Simulation summary

When CTaTi (11-20) (P3m1) (film thickness 7.6 Å) is calculated with r²SCAN, the density of states N(E) averaged over approximately E_F ± 0.2 eV is 0.655 states/eV per atom.
When BaCu2P4 (010) (Fddd) (film thickness 5.0 Å) is calculated with HSE06, the computed energy band gap is 0.49 eV.
When ordered InP0.5Sb0.5 (C2) is calculated with PBEsol, the arithmetic mean of the Voigt and Reuss shear moduli is 24.40 GPa, the VRH Young's modulus is 63.39 GPa, the VRH Poisson's ratio is 0.299, the empirically estimated Vickers hardness is 3.684 GPa, the polycrystalline P-wave velocity is 3.987 km s⁻¹ and the shear sound speed (polycrystalline) is 2.135 km s⁻¹.
We ran HSE06 on a Pb-for-Al substitution (Pb_Al) in AlCuY (P31m) (substitution level 1/9) and found that its density of states N(E) averaged over approximately E_F ± 0.4 eV is 0.428 states/eV per atom.
We ran PBEsol on AlV5 (100) (Cmmm) (film thickness 4.3 Å) and found that its electron work function is 4.88 eV.
We ran HSE06 on RuV8 (110) (I4/mmm) (film thickness 12.6 Å) and found that its density of states N(E) averaged over approximately E_F ± 0.2 eV is 0.857 states/eV per atom.
When CoMgO6Y2 (11-20) (R-3) (film thickness 10.8 Å) is calculated with r²SCAN, the electron affinity (EA) is 5.43 eV.
When a Cd-for-In substitution (Cd_In) in Ag7In (Fm-3m) (substitution level 1/4) is calculated with BEEF-vdW (remark: doubtful: it includes the strain energy of another functional's geometry), the substitution energy is -0.06 eV.
When a neutral Ti vacancy in SrCaTi2O6 (I-42m) (40-atom cell, from the pure elements) is calculated with LDA (remark: doubtful: it includes the strain energy of another functional's geometry), the E_f is 16.18 eV.
When a Ga-for-Zn substitution (Ga_Zn) in Nb6WZn (I4/mmm) (substitution level 1/4) is calculated with r²SCAN+SOC, the substitution energy is -0.66 eV.
When a neutral vacancy on the Pd sublattice (V_Pd) (site 1 of 2) in CaIn6Pd6 (C2/m) (cell size N_atoms = 26) is calculated with r²SCAN+SOC, the density of states N(E) averaged over approximately E_F ± 0.4 eV is 0.444 states/eV per atom.
We ran HSE06 on a neutral Sb antisite on the S site (Sb_S) in La4SSbSe2 (Imma) (relative to the pure elements, supercell of 32 atoms) (remark: doubtful: it includes the strain energy of another functional's geometry) and found that its E_f is 1.53 eV.
We ran mBEEF on Al3W (Pmm2) and found that its density of states N(E) averaged over approximately E_F ± 0.4 eV is 0.321 states/eV per atom.
When a slab cut parallel to the (110) plane of AlGaGe (thickness ≈ 11 Å, indices referred to the ordered cell) is calculated with r²SCAN, the electron work function is 4.40 eV.
When Br substituting for S (site 4 of 6) in ZrSnS3Se (Cm) (8.33% Br) is calculated with HSE12s, the density of states N(E) averaged over approximately E_F ± 0.4 eV is 0.104 states/eV per atom.
When SSeSnZn (R3m) is calculated with LDA, the V/N is 24.3 Å³ per atom.
We ran MACE-MPA-0 (machine-learned potential) on BrIK (C2/m) and found that its E_f is -1.30 eV/atom.
We ran PBEsol on Ba3LaO4 (010) (C2/m) (film thickness 5.7 Å) and found that its surface energy γ is 0.89 J/m^2.
When CNNb2 (110) (Cmc21) (film thickness 4.1 Å) is calculated with r²SCAN+SOC (remark: doubtful: it includes the strain energy of another functional's geometry), the surface energy γ is 2.50 J/m^2.
We ran r²SCAN+SOC on a Bi-for-Ti substitution (Bi_Ti) (next to 2 C and 4 N) in CHfNTi (Pmm2) (substitution level 1/8) and found that its density of states N(E) averaged over approximately E_F ± 0.4 eV is 0.243 states/eV per atom.
When the (100) surface of HfNi2Si2 (P4/nmm) (7.4 Å film) is calculated with HSE06, the electron work function is 4.40 eV.
When C2N2NbZr3 (P-6m2) is calculated with r²SCAN+D3(BJ), the V/N is 11.9 Å³ per atom.
When Fe2Si3Ge5As3P5 (P1) is calculated with r²SCAN, the mean Ge–neighbor distance (4 nearest neighbors) is 2.379 Å.
As measured, KIO3 (P1) has a formation enthalpy of -501 kJ/mol (298 K). We ran PBEsol on KIO3 (Pmn21) (remark: doubtful: two programs disagree under PBEsol) and found that its E_f is -1.10 eV/atom.
We ran HSE06 on Ge4Ti6Zr (0001) (R-3m) (film thickness 7.0 Å) and found that its density of states N(E) averaged over approximately E_F ± 0.2 eV is 0.779 states/eV per atom.
We ran HSE06 on IORb3 (P63/mmc) and found that its lattice parameter along the a axis is 7.921 Å, its unit-cell parameter c is 7.038 Å, its density ρ is 3.468 g/cm^3, its mean nearest-neighbour distance is 2.937 Å and its shortest nearest-neighbor distance is 2.679 Å.
We ran HSE06 on MnNi6Zn (P-6m2) and found that its density of states N(E) averaged over approximately E_F ± 0.4 eV is 0.334 states/eV per atom, its spin polarization ratio near the Fermi energy is -34.80 % and its maximum local spin moment is 3.931 μB.
When Zn substituting for Ga (site 2 of 3) in La2NiGa8 (Cmmm) (1 in 24) is calculated with r²SCAN (remark: doubtful: the cells may differ in a second way, such as a distortion that only some of them made, so their differences needn't come from the stated change), the density of states N(E) averaged over approximately E_F ± 0.4 eV is 0.396 states/eV per atom.
When Pb7S3Se4 (C2/m) is calculated with HSE06 (remark: doubtful: the k-mesh, or the interpolation on it, may be too coarse), the computed maximum bandgap in the neighbourhood of the Fermi energy is 0.794 eV.
When In4PdY5 (110) (P4/mmm) (film thickness 7.4 Å) is calculated with PBEsol, the computed energy band gap is 0.00 eV.
We ran HSE06 on a slab cut parallel to the (110) plane of BeGeN2 (film thickness ~7 Å, plane indexed on the ordered lattice, Mg replacing the outermost Be atoms) and found that its ionization energy is 5.13 eV.
When the (11-20) surface of La3N2S (P-3m1) (3.8 Å film) is calculated with r²SCAN+SOC, the density of states N(E) averaged over approximately E_F ± 0.2 eV is 0.627 states/eV per atom.